VCr2Mn [I4/mmm], Co substituting for Mn, 1 in 8 by r2SCAN+rVV10 (remark: doubtful: the cells may be in different spin or electronic states, so their differences needn't come from the stated change) → substitution energy E_sub -5.20 eV
triclinic CaGe2O5, Mg-on-Ca substitution (MgCa), 1 in every 4 substituted by PET-OMAD-S (machine-learned potential) → substitution energy E_sub 1.59 eV
cubic PtCu3 [No. 221], Si-on-Pt substitution (SiPt), 1 in every 8 substituted by hybrid DFT (HSE06) (remark: doubtful: it includes the strain energy of another functional's geometry) → substitution energy E_sub 0.20 eV
tetragonal Ba3LaTi4O12 [No. 123], Hf-on-Ba substitution (HfBa) (site 2 of 3), 1 in every 6 substituted by r2SCAN+rVV10 → substitution energy E_sub 2.90 eV
rhombohedral Ti5C3P2 [No. 166], Si-on-C substitution (SiC) (site 1 of 2), 1 in every 12 substituted by r2SCAN-L (remark: doubtful: it includes the strain energy of another functional's geometry) → substitution energy E_sub 2.81 eV
orthorhombic K3Na2I5 [No. 71], S-on-I substitution (SI) (next to 4 K and 2 Na), 1 in every 15 substituted by r2SCAN+D3(BJ)-ATM (remark: doubtful: it includes the strain energy of another functional's geometry) → substitution energy E_sub 2.68 eV
Mg9In2Al [P4/mmm], Cd substituting for Mg (site 1 of 4), 1 in 36 by MACE-MPA-0 (machine-learned potential) → substitution energy E_sub -0.08 eV
Ta3WO6 [R3], V substituting for Ta (site 3 of 3), 1 in 12 by DFT-PBEsol (remark: doubtful) → substitution energy E_sub -0.66 eV
tetragonal Cr2Pd9Zn [No. 123], Fe-on-Cr substitution (FeCr), 1 in every 8 substituted by PET-OMat-S (machine-learned potential) (remark: not the ground state) → substitution energy E_sub 0.00 eV
rhombohedral Sn2Ge2SeTe3 [No. 160], Au-on-Ge substitution (AuGe) (next to 3 Se and 3 Te), 1 in every 8 substituted by hybrid DFT (HSE06) (remark: doubtful: it includes the strain energy of another functional's geometry) → substitution energy E_sub 0.50 eV
monoclinic InGaAl4As6 [No. 6], B-on-Al substitution (BAl) (site 2 of 4), 1 in every 16 substituted by DFT-PBEsol → substitution energy E_sub 1.91 eV
monoclinic SnSi4 [No. 8], B-on-Si substitution (BSi) (site 2 of 5), 1 in every 24 substituted by DFT-PBEsol (remark: doubtful) → substitution energy E_sub 0.56 eV
hexagonal Rh2Al5 [No. 194], Mg-on-Al substitution (MgAl) (next to 8 Al and 4 Rh), 1 in every 20 substituted by hybrid DFT (HSE06) → substitution energy E_sub 0.63 eV
rhombohedral Ba3CaPd [No. 166], Ti-on-Ca substitution (TiCa), 1 in every 7 substituted by DFT (r2SCAN) → substitution energy E_sub 2.07 eV
tetragonal tantalum arsenide [No. 109], In-on-Ta substitution (InTa), 1 in every 18 substituted by DFT (r2SCAN) → substitution energy E_sub 3.52 eV
ZrRuI6 [P31m], Ti substituting for Zr, 1 in 6 by rVV10 → substitution energy E_sub 0.86 eV
tetragonal digallium pentatelluride [No. 87], In-on-Ga substitution (InGa), 1 in every 8 substituted by PET-OMat-S (machine-learned potential) → substitution energy E_sub 0.08 eV
CaIrO4 [P21/c], Os substituting for Ir, 1 in 4 by DFT (r2SCAN) (remark: doubtful: two programs disagree under PBEsol) → substitution energy E_sub -1.96 eV
W2MoAl3N6 [P3m1], In substituting for Mo, 1 in 4 by PET-OMat-S (machine-learned potential) → substitution energy E_sub 2.31 eV
Sn4GeSi7 [P1], Al substituting for Sn (site 2 of 4), 1 in 12 by DFT-PBEsol → substitution energy E_sub -0.11 eV
tetragonal Cu3In [No. 139], Au-on-Cu substitution (AuCu) (site 2 of 2), 1 in every 24 substituted by hybrid DFT (HSE06) → substitution energy E_sub -0.23 eV
AlB2-type yttrium diboride [No. 191], O-on-B substitution (OB), 1 in every 16 substituted by SCAN (remark: doubtful: it includes the strain energy of another functional's geometry) → substitution energy E_sub -2.38 eV
rock-salt titanium nitride, Re-on-Ti substitution (ReTi), 1 in every 16 substituted by PET-MAD-S 1.6 (machine-learned potential) → substitution energy E_sub 5.06 eV
monoclinic Ga3Al4N7 [No. 12], Pb-on-Al substitution (PbAl) (site 2 of 2), 1 in every 16 substituted by DFT (LDA) (remark: doubtful: it includes the strain energy of another functional's geometry) → substitution energy E_sub 8.15 eV